1. hafnon (HfSiO₄), phosphorus atom occupying a hafnium lattice site: HSE06 hybrid DFT (remark: a charge may not be stable; the host's gap may be too narrow; this method missed its lab check) transition level above valence band (-1/-2) 6.27 eV, transition level below conduction band (-1/-2) 0.95 eV, transition level above valence band (-2/-3) 6.40 eV, transition level below conduction band (-2/-3) 0.81 eV
2. amorphous SiBCN (hydrogen content 8 at.%, cell composition Si₂₈B₂₄N₅₄C₈H₁₀), reaction Si-C + HBr → Si-Br + H-C of one molecule with one Si-C bond, at one 1.77 Å bond picked for a low product, with the attacked Si bonded to 2 N and 1 C, and the leaving C to 1 B and 2 Si at angles of 110° and 117° to the bond, before the molecule comes: r2SCAN+rVV10 (remark: the glass is a bond-switching model) Bader charge of the attacked Si 2.78 e, Bader charge of the leaving C -2.62 e
3. Si₄₄N₆₂H₂₆ model of a-SiN:H with 20% hydrogen content, reaction Si-H + HF → Si-F + H2 of one molecule with one Si-H bond, single representative bond, r = 1.47 Å, attacked Si: r(Si-H) = 1.47 Å, r(Si-N) = 1.74/1.75/1.77 Å, leaving H: bound to 1 Si: r2SCAN on r2SCAN+rVV10 geometries (remark: not checked against measurements; the glass is a bond-switching model) energy of the molecule beside the bond before it reacts (relative to the free gas and the empty glass) -0.62 eV
4. InGaZnO₄ [P2/m], nitrogen atom occupying an oxygen lattice site, Ga and Zn ordered in rows, charge -1, Cs symmetry, local vibrational mode: the highest of 2: RPBE at r2SCAN's lattice (remark: its lab check passed, but had no case like this) harmonic wavenumber 751 cm-1
5. Al₇BN₈ [Cm], interstitial oxygen atom, ordered alloy, chemical potentials referenced to the elemental phases: r2SCAN with HSE06 band edges (remark: a lower state may be missing; the guest may have taken a host atom's site; not checked against measurements) formation energy with Fermi level in mid gap -1.47 eV, most stable charge with Fermi level in mid gap 0.00 e
6. the gas-phase dissociation CrOBr3⁺ → CrOBr2⁺ + Br: ωB97M-V//ωB97X-D3(BJ) (remark: not checked against measurements; unsure, as CCSD(T) disagrees; the double hybrid and the other functionals disagree; a ground state's spin is unsure; spin-contaminated) dissociation energy at 0 K 1.81 eV
7. aqueous conversion of [Ga(CHN4)(H2O)5]²⁺ (octahedral, singlet, ligand bound by 1 ring N) to [Ga(CH2N4)(OH)(H2O)4]²⁺ (octahedral, singlet, ligand bound by 1 ring N, protonated at ring N), balanced by liquid water; ligand, in any protonation state: tetrazolate: ωB97M-V/SMD//B3LYP-D4 with 12 explicit outer waters and a learned potential's vibrations (remark: not checked against measurements; unsure by about 10 kJ/mol) standard Gibbs energy change at 25 °C 28.0 kJ/mol
8. isolated neutral Na–As diatomic system, most stable electronic state found: scalar-relativistic r2SCAN energy of the next electron configuration found above the lowest (1.6 Å apart) 0.04 eV, energy of the next electron configuration found above the lowest (1.8 Å apart) 0.53 eV, energy of the next electron configuration found above the lowest (2 Å apart) 0.05 eV, energy of the next electron configuration found above the lowest (2.2 Å apart) 0.29 eV, energy of the next electron configuration found above the lowest (2.4 Å apart) 0.51 eV
9. tetragonal rutile SnO₂, phosphorus atom occupying a tin lattice site, 1×10²⁰ cm⁻³ of defects in the +1 charge state, neglecting phonon-carrier scattering: r2SCAN + T-matrix and Boltzmann transport (remark: this method missed its lab check on dopants that give free carriers; the defect's scattering is probably a little low) lattice thermal conductivity at 300 K (perpendicular to c) 31.6 W/(m K), lattice thermal conductivity at 300 K (along c) 44.7 W/(m K)
10. amorphous In-Ga-Zn oxide (In:Ga:Zn = 1:3:2), O atom (bonded to 2 Ga and 1 Zn; 3.67 Å from the defect) at an O vacancy holding one H (charge +1; as H on metal; the missing O was bonded to 3 Ga and 1 Zn; nearest metals Ga at 1.8 Å, Ga at 2.2 Å, Ga at 2.3 Å, Zn at 2.3 Å and Ga at 2.9 Å): HSE06 on r2SCAN geometries (remark: such values missed their lab check; a learned potential made the glass) quadrupole coupling C_Q of ¹⁷O 5.66 MHz
11. the aqueous cleavage of the Al-O bond of Al(OH)2(H2O)-OAl(OH)2(H2O) (a cluster model of Al2O3) by water, 3 further explicit waters, in pure water, hydrolysis: PBE0-D3(BJ)/SMD//B3LYP-D4 (remark: this method missed its lab check; the metal has fewer neighbors than in many solids, so may react far more easily than its film; the metal may hold too few waters; ωB97M-V's barriers on metals are below measured ones; forms with a further bridge, which can be much lower, were left out) Gibbs energy barrier at 25 °C (largest rise from the reactants or any minimum reached first) 30.9 kJ/mol, log10 of the Eyring rate per bond in s⁻¹ (25 °C, in pure water) 7.4
12. interstitial H near the a-HfO₂/a-InGa₃Zn₂O₈ interface, distance to interface 2 = 1.2 Å, in a-InGa₃Zn₂O₈, CN(O) = 1 at q = +1, CN(Zn) = 2 at q = -1: HSE06 hybrid DFT (remark: one site in one model; one charge is only metastable; the glass itself may hold the carrier; not converged with the cell's size; this method missed its lab check) transition level above valence band of amorphous InGa3Zn2O8 (+1/-1) 3.45 eV, transition level below conduction band of amorphous InGa3Zn2O8 (+1/-1) -0.59 eV, transition level above valence band of amorphous HfO2 (+1/-1) 3.35 eV, transition level below conduction band of amorphous HfO2 (+1/-1) 2.21 eV
13. TiCl₄/Pt(111), clean surface, molecular adsorption, coverage 0.94 nm⁻²: r2SCAN+rVV10 (remark: the program warned about an electronic state) net Bader charge on the adsorbate -0.02 e, work function change on adsorption 0.02 eV
14. the third transition state in the aqueous cleavage of the Si-N bond of Si(NH2)(OH)2-NH2 (a cluster model of silicon nitride) by acid hydrolysis with H3O⁺, 3 further explicit waters, etchant at 1 mol/L, associative path; at this point: 2 H transfers: B3LYP-D4/C-PCM Si-N distance (bond to the leaving group) 2.001 Å, magnitude of the imaginary frequency 454 cm-1
15. adlayer of dmap on Cu(111), 1.41 nm² cell, dmap: 1-dimethylamino-2-propoxide: RPBE//rev-vdW-DF2 (remark: not checked against measurements) mean formation energy per adsorbate (0.7 per nm², against CH4(g), H2O(g), NH3(g) and H2(g)) 6.32 eV, mean formation energy per adsorbate (1.4 per nm², against CH4(g), H2O(g), NH3(g) and H2(g)) 6.44 eV, mean formation energy per adsorbate (2.1 per nm², against CH4(g), H2O(g), NH3(g) and H2(g)) 6.63 eV, mean formation energy per adsorbate (2.8 per nm², against CH4(g), H2O(g), NH3(g) and H2(g)) 6.72 eV, mean formation energy per adsorbate (4.3 per nm², against CH4(g), H2O(g), NH3(g) and H2(g)) 7.16 eV, mean formation energy per adsorbate (5.0 per nm², against CH4(g), H2O(g), NH3(g) and H2(g)) 7.64 eV
16. the gas-phase dissociative electron attachment e⁻ + RuFCl3 → RuCl3 + F⁻: B2GP-PLYP-D3(BJ)//ωB97X-D3(BJ) (remark: not checked against measurements; a ground state's spin is unsure) thermochemical threshold energy at 0 K -0.06 eV
17. single Ga atom on S-deficient freestanding monolayer 1T-SnS₂, with a closest pair of S atoms removed from the top and bottom surfaces, adatom at its adsorption site, supercell with 46 sheet atoms: r2SCAN+rVV10 (remark: the spin state depends on the k-mesh) highest filled level relative to the vacuum (on the atom's side) -5.15 eV, lowest empty level relative to the vacuum (on the atom's side) -5.02 eV
18. bare α-Al2O3(0001), surface Al atom (bonded to 3 O, and to Se of the adsorbate; 0.6 Å above the adsorbate-free surface's top heavy atom) beside reacted H2Se (split into HSe (on Al) and H (on O)), coverage 0.73 per nm²: HSE06 ΔSCF on r2SCAN+rVV10 geometries (remark: its lab check passed, but had no case like this; its calibration, in a metal, may not carry over; other products may be lower) core-level Al 2p3/2 binding energy (from the vacuum level of the adsorbate-free surface, calibrated to one measured line) 78.30 eV
19. reaction Ru(acac)3(g) + 9 Zn(C2H5)2(g) → Ru(s) + 9 Zn(g) + 45/2 C2H4(g) + 6 CO(g) + 21/2 H2(g), acac: acetylacetonate: rev-vdW-DF2 (remark: this method missed its lab check, putting depositions too far uphill) electronic reaction energy 28.63 eV, reaction free energy with each gas at 1 bar (200 °C) 0.78 eV, reaction free energy with each gas at 1 bar (300 °C) -4.27 eV, reaction free energy with each gas at 1 bar (400 °C) -9.28 eV
20. WSi₂ [I4/mmm], ruthenium atom occupying a tungsten lattice site: r2SCAN meta-GGA (remark: not checked against measurements; may not be converged with the cell's size) solution energy (against bulk Ru and bulk W) 0.38 eV
21. gas-phase reaction Al(C2H5)3 → AlH(C2H5)2 + C2H4: r2SCAN-D4//PBE0-D3(BJ) (remark: the same calculation in ωB97M-V missed its lab check) reaction enthalpy at 298 K 127.0 kJ/mol
22. an isolated pair of neutral B and Ga atoms, lowest electronic state found, spin-unrestricted: scalar-relativistic r2SCAN net number of unpaired spins (0.1 Å apart) 0.00, net number of unpaired spins (0.125 Å apart) 0.00, net number of unpaired spins (0.15 Å apart) 0.00, net number of unpaired spins (0.2 Å apart) 0.00, net number of unpaired spins (0.25 Å apart) 0.00, net number of unpaired spins (0.3 Å apart) 0.00
23. a shorted capacitor of polar (Pca21) Hf0.5Zr0.5O2 (001) between Mo(110) electrodes, 8 cation planes thick, ordered alloy, bcc Mo strained to fit the film, abrupt single-domain model, polarization counted from cubic fluorite, polarized from bottom to top, with one O vacancy between cation planes 2 and 3 from the bottom, on a site that is threefold in the bulk, one per 79 Å², neutral cell: LDA on r2SCAN+rVV10 geometries (remark: not checked against measurements) vacancy formation energy (relative to O2 at 0 K, uncorrected) 6.50 eV
24. CNH* → CN* + H* on Ni(111): rev-vdW-DF2 (remark: not checked against measurements) reaction energy (each species adsorbed separately) 0.00 eV
25. gaseous SnCl4(OH2)⁺, doublet, cation of: aquatetrachlorotin: ωB97X-D3(BJ) largest Cl-Sn-O angle 155 degrees
26. amorphous oxide with a metal composition of In:Ga:Zn = 5:1:6, Zn atom (bonded to 4 O; 3.56 Å from the defect) at an O vacancy holding one H (charge +1; as H on metal; the missing O was bonded to 1 In, 1 Ga and 2 Zn; nearest metals Zn at 1.9 Å, In at 2.0 Å, Ga at 2.9 Å, Zn at 3.5 Å and Zn at 3.6 Å): HSE06 on r2SCAN geometries (remark: such values missed their lab check; a learned potential made the glass; includes a lasting rearrangement of the glass) quadrupole coupling C_Q of ⁶⁷Zn 34.1 MHz
27. aqueous ZrF₃-OZr(OH)₃ + H₂O₂ reaction (Zr–O cleaved, etchant O–O bond preserved, ZrO₂ cluster model), 3 additional explicit waters, etchant concentration 1 mol/L, via initial coordination of the entering group to the metal: ωB97M-V/C-PCM//B3LYP-D4 (remark: this method missed its lab check; includes the metal's uptake of water; the metal may hold too few waters; forms with a further bridge, which can be much lower, were left out) Gibbs energy of the fourth transition state relative to the separated reactants (2 H transfers, 25 °C) -82.5 kJ/mol, Gibbs energy of the fourth intermediate relative to the separated reactants (with the bond whole and a new group other than water on the metal, 25 °C) -80.9 kJ/mol, Gibbs energy of the fifth transition state relative to the separated reactants (Zr-O breaks, 25 °C) -80.3 kJ/mol, Gibbs energy of the product complex relative to the separated reactants (25 °C) -126.6 kJ/mol
28. Cu_Ta in Ta(110) (site depth 2.2 Å): BEEF-vdW on rescaled rev-vdW-DF2 geometries (remark: the same calculation in rev-vdW-DF2 missed its lab check on pure metals) substitution energy (Cu taken from solid Cu, Ta returned to solid Ta) 0.98 eV, segregation energy (from the like site 4.6 Å deep, negative if this site is favored) 0.28 eV
29. CoH + O⁺ + 2e⁻ channel in the electron ionization of gas-phase Co(O)H: r2SCAN-D4//ωB97X-D3(BJ) (remark: not checked against measurements) thermochemical threshold energy at 0 K 18.11 eV
30. clean Si(001)-2×1, strained by +1.5% in its plane, reaction As (second layer) + Si (top layer) → As (top layer) + Si (second layer) (direct exchange between the top two layers; the two bonded atoms swap places directly, with no adatom or vacancy to help), 2.44 nm² cell: r2SCAN+rVV10 (remark: not checked against measurements; a bare dimer is flat rather than buckled in some state; its electronic state is in doubt; on this stretched face a flat dimer may be lower) activation barrier 1.12 eV, reverse barrier 2.04 eV
31. Pb on Sn's site in free-standing monolayer 1T-SnS2: r2SCAN+rVV10 (remark: such values missed their lab check) transition level above valence band (0/-1) 1.73 eV, transition level below conduction band (0/-1) 0.22 eV, transition level relative to the vacuum level (0/-1) -5.38 eV, transition level above valence band (-1/-2) 2.38 eV, transition level below conduction band (-1/-2) -0.43 eV, transition level relative to the vacuum level (-1/-2) -4.73 eV
32. CH₃CH + H⁺ + 2e⁻ channel in the electron ionization of gas-phase C₂H₅, parent molecule: ethyl radical: B2GP-PLYP-D3(BJ)//ωB97X-D3(BJ) (remark: not checked against measurements; a ground state's spin is unsure) thermochemical threshold energy at 0 K 18.11 eV